First-principles data

PBE0-D3(BJ)/SMD//B3LYP-D4 with no outer waters run on aqueous conversion of [Zr(H3SiO4)2(OH)2(H2O)3] (pentagonal bipyramidal, singlet, ligand bound by 2 O, protonated at O ×6) to [Zr(H3SiO4)2(OH)2(H2O)] (trigonal bipyramidal, singlet, ligand bound by 2 O, protonated at O ×6), balanced by liquid water; ligand, in any protonation state: silicate (remark: not checked against measurements) finished: standard Gibbs energy change (ΔG°, 25 °C) = -15.3 kJ mol⁻¹
r2SCAN meta-GGA run on AlN, pair made of a H interstitial defect and a B-on-Al substitution, charge -1, Cs symmetry, local vibrational mode: the 5th highest of 5, mostly of atoms other than the defect's H and B, in a phonon gap (remark: its lab check passed, but had no case like this) finished: harmonic vibrational frequency = 592 cm⁻¹
rev-vdW-DF2 run on β-Si3N4(0001) (NH2: 6.0 nm⁻², NH: 6.0 nm⁻²), band of the Si-N stretch of NH2 bonded to Si (mixed with the motion of the slab's own bonds; 3 modes per cell) at the reacting site after the step N-H* + MoF6 → N-MoF5* + HF, 1.5 nm² surface cell (remark: such values missed their lab check in r2SCAN+rVV10; the product may have lower forms) finished: intensity-weighted average harmonic wavenumber = 833 cm⁻¹
r2SCAN meta-GGA run on low-density a-InGaZnO4 (ρ = 5.24 g/cm³), O atom (bonded to 2 In and 2 Zn; 3.01 Å from the defect) at an O vacancy holding one H (charge -1; as H on metal; the missing O was bonded to 2 In and 1 Ga; nearest metals In at 1.6 Å, In at 2.0 Å, In at 2.9 Å, In at 3.5 Å and Ga at 3.5 Å) (remark: not checked against measurements; a learned potential made the glass; metals trap two of the electrons, and in HSE06 such forms are almost never as stable as charge +1; without the cell's charged background, about 0.2 eV higher per unit of positive charge; with the core hole its sign may differ) finished: initial-state chemical shift of the O 1s binding energy from its mean in the defect-free film = 0.38 eV, defect-induced initial-state shift in the O 1s binding energy of the same atom = -0.08 eV
DFT-LDA run on wurtzite ZnO containing 66.7 at.% magnesium relative to total cations, film orientation (0001), +1% biaxial strain, Mg32Zn16O48 simulation cell, one quasi-random structure (remark: not checked against measurements) finished: piezoelectrically stiffened longitudinal sound velocity along the c axis = 6.98 km s⁻¹
r2SCAN meta-GGA run on Ru (space group P63/mmc, No. 194), (0001) cleavage through a layer of interstitial H, 2 H per primitive in-plane unit cell (planar density 31.58 × 10¹⁴ cm⁻²), electrically neutral cell, fracture plane between layers originally 2.13 Å apart finished: decohesion stress at 0.25 Å opening without atomic relaxation = 25.2 GPa, decohesion stress at 0.45 Å opening without atomic relaxation = 30.3 GPa, decohesion stress at 0.65 Å opening without atomic relaxation = 28.7 GPa, decohesion stress at 0.9 Å opening without atomic relaxation = 22.8 GPa, decohesion stress at 1.4 Å opening without atomic relaxation = 10.8 GPa, decohesion stress at 2.2 Å opening without atomic relaxation = 3.06 GPa
r2SCAN meta-GGA run on Σ67 (337)[1-10] symmetric tilt grain boundary in rock-salt HfN (remark: may depend on the cell's size) finished: radius of the largest interstitial hole, to the nearest nucleus = 2.25 Å
ωB97M-V//ωB97X-D3(BJ) run on gaseous CoMe(CO)3, name: tricarbonyl(methyl)cobalt finished: Co 3d character of the excess-electron orbital in the relaxed anion = 70 %, C 2p character of the excess-electron orbital in the relaxed anion = 13 %, O 2p character of the excess-electron orbital in the relaxed anion = 7 %, C 2s character of the excess-electron orbital in the relaxed anion = 4 %, RMS radius of the excess-electron orbital in the relaxed anion = 1.4 Å
r2SCAN meta-GGA run on Y2B3C2 (space group Cmmm, No. 65), DFT-r2SCAN optimised structure, a_0 < c_0 < b_0 finished: ⟨v_F⟩ = 6.26 ×10⁵ m/s
LC-ωPBE-D3(BJ)/SMD//B3LYP-D4 run on aqueous cleavage of the Ge-Ge bond of GeH2(GeH3)-GeH3 (a cluster model of germanium) by water (helped by F⁻), 3 extra explicit H2O, [etchant] = 1 M, direct route, no adduct (remark: this method missed its lab check; the change with temperature is unreliable; ωB97M-V's barriers for Ge and SiGe are far above those from measured etch rates) finished: log10 of the reaction rate per bond in 1/s from the Eyring equation at 80 °C with 1 M etchant = -12.6
DFT-LDA run on monoclinic P21/c Hf0.5Zr0.5O2 with 6.25% cation-site La doping and 1.56% of O sites vacant for charge compensation, ε_xx = ε_yy = +2% referred to the polar phase's (111) plane, this phase's own lowest-energy orientation, one SQS realization, Hf15Zr15La2O63 (remark: not checked against measurements) finished: relative energy with respect to the ferroelectric Pca2_1 film = -4.2 meV per formula unit
ωB97M-V/SMD//B3LYP-D4 run on aqueous cleavage of the Sb-O bond of Sb(OH)2-OSb(OH)2 (a cluster model of the native oxide of a III-V compound of Sb) by H2O2 (keeping its O-O bond), associative attack at 1 molar etchant, with 3 more water molecules included explicitly (remark: this method missed its lab check; no saddle was found, so a constrained structure stands in for it) finished: electronic energy ΔE of the second TS (rupture of the Sb–O bond) measured from the separated reactants = -23.5 kJ mol⁻¹
transition-state theory on ωB97M-V//PBE0-D3(BJ) run on the gas-phase reaction CoCp(chd) + NH3 → Co(NH2)(chd) + CpH, chd: 1,3-cyclohexadiene (remark: not checked against measurements; spin-contaminated; the products need a change of spin; the barrier from the reactants' complex may be much higher) finished: log10 of the pseudo-first-order rate coefficient (s⁻¹) at 200 °C under 100 Pa of the co-reactant = -19.1, log10 of the pseudo-first-order rate coefficient (s⁻¹) at 300 °C under 100 Pa of the co-reactant = -15.3, log10 of the pseudo-first-order rate coefficient (s⁻¹) at 400 °C under 100 Pa of the co-reactant = -12.6
DFT-LDA run on perovskite-phase SrHfO3 with Ca occupying 6 of the Sr sites in 8 formula units, one stress-free SQS supercell, P21/m symmetry, a_pc ≤ b_pc ≤ c_pc (remark: the same calculation in r2SCAN+rVV10 missed its lab check) finished: soft phonon frequency for polarization along a = 90 cm⁻¹, frequency of the b-polarised soft phonon = 104 cm⁻¹, soft-mode wavenumber along c = 190 cm⁻¹, soft-mode fraction of the ionic dielectric constant along a = 0.19, soft-mode fraction of the ionic dielectric constant along b = 0.14, ratio of the soft-mode dielectric strength to the ionic permittivity along c = 0.14
transition-state theory on CCSD(T)//PBE0-D3(BJ) run on gas-phase reaction Al(NMe2)3 → AlH(NMe2)2 + MeN=CH2 (remark: not checked against measurements) finished: log10 of the high-pressure-limit rate constant in s⁻¹ at 200 °C = -6.8, log10 of the high-pressure-limit rate constant in s⁻¹ at 300 °C = -3.2, log10 of the high-pressure-limit rate constant in s⁻¹ at 400 °C = -0.7
PBE0-D3(BJ) on r²SCAN+rVV10 geometries run on amorphous Zn2SiO4, reaction Zn-O + H2O → Zn-OH + H-O of one molecule with one Zn-O bond, at one 1.93 Å bond picked for a low transition state, with the attacked Zn bonded to 4 O, and the leaving O to 1 Si and 2 Zn at angles of 107° and 117° to the bond (remark: the same calculation in r2SCAN+rVV10 missed its lab check on reaction energies; a learned potential made the glass; other bonds change too; the search is unsure in glasses with a metal; the attacked bond doesn't fully break) finished: ΔE_rxn (vs. free molecule + empty glass, negative = favourable) = -0.95 eV
DFT (PBEsol) run on rutile GeO2 (space group P42/mnm, No. 136), N interstitial defect, minimum-energy geometry along the jump path (remark: not checked against measurements) finished: relaxation volume ΔV_rel of the +1 charge state, Fermi energy at the valence band edge = 12.1 Å³, relaxation volume in charge state +1 with the Fermi level at the conduction band minimum = 20.3 Å³
optB88-vdW//rev-vdW-DF2 run on layer of CO adsorbed on the (001) face of beta-Mo2N terminated by both molybdenum and nitrogen, supercell area of 1.08 nm² (remark: not checked against measurements; a forced packing, past saturation) finished: average binding energy per adsorbate at 15.7 per nm², with negative meaning bound = -0.94 eV
r²SCAN ΔSCF on r²SCAN+rVV10 geometries run on clean m-ZrO2(-111), C atom (in C2H6N; bonded to 3 H and N; one of 2 alike) of the adsorbed product of the step Hf(NMe2)4 → Hf(NMe2)3* + NMe2*, adsorbed at an areal density of 0.75/nm² (remark: its lab check passed, but had no case like this; the product may have lower forms) finished: C 1s XPS peak position on a binding-energy scale zeroed at the adsorbate-free surface's vacuum level and calibrated with one measured line = 289.78 eV
r2SCAN meta-GGA run on amorphous In-Ga oxide (In:Ga = 1:1), O atom (bonded to 3 In and 1 Ga; 3.53 Å from the defect) at interstitial H (charge -1; as a hydroxyl; nearest metals In at 2.6 Å, In at 2.7 Å, Ga at 2.8 Å, In at 2.8 Å and In at 3.0 Å) (remark: such values missed their lab check; a learned potential made the glass; the structure isn't a minimum in HSE06; metals trap two of the electrons, and in HSE06 such forms are almost never as stable as charge +1; includes a lasting rearrangement of the glass) finished: ¹⁷O QCC (C_Q) = 2.35 MHz, η_Q = 0.59
rev-vdW-DF2 run on H2O adsorbed on Ir(111) finished: nearest surface Ir distance from adsorbate O = 2.28 Å, length of the O–H bond in the adsorbed state = 0.98 Å
DFT (PBEsol) run on Cu self-diffusion along the coincidence interface of Cu(111) with Al-terminated wurtzite AlN(0001), periodic interface cell with 13:9 surface cells, 13.9° between the lattices, AlN strain -2.2% × -2.2% (remark: the same calculation in r2SCAN missed its lab check; an idealized interface) finished: activation energy for diffusion along [-101] (including any defect formation energy) = 1.93 eV, activation energy for diffusion along [1-21] (including any defect formation energy) = 1.93 eV, activation energy difference relative to bulk diffusion, along the easiest direction = -0.14 eV
a collision-limit estimate on CCSD(T)//PBE0-D3(BJ) run on gas-phase reaction SeH(NMe2) → SeH + NMe2 (remark: not checked against measurements) finished: log10 of an upper bound on the high-pressure rate constant in s⁻¹ at 200 °C = -4.3, log10 of an upper bound on the high-pressure rate constant in s⁻¹ at 300 °C = -0.4, log10 of an upper bound on the high-pressure rate constant in s⁻¹ at 400 °C = 2.3
r2SCAN meta-GGA run on a-In-Ga-O (cation ratio In:Ga = 3:1), In atom (with a share of the trapped electrons; neighbours O at 2.10, 2.24, 2.28, 2.31 and 2.35 Å; nearest metal Ga at 2.83 Å; 1.9 Å from the defect) at an O vacancy (charge 0; the missing O was bonded to 2 In and 2 Ga; nearest metals Ga at 1.8 Å, In at 1.9 Å, Ga at 2.2 Å, In at 2.7 Å and Ga at 3.3 Å) (remark: not checked against measurements; a learned potential made the glass; it may ionize in a larger cell; with the core hole its sign may differ) finished: initial-state chemical shift of the In 1s binding energy from its mean in the defect-free film = 0.14 eV, defect-induced initial-state shift in the In 1s binding energy of the same atom = 0.28 eV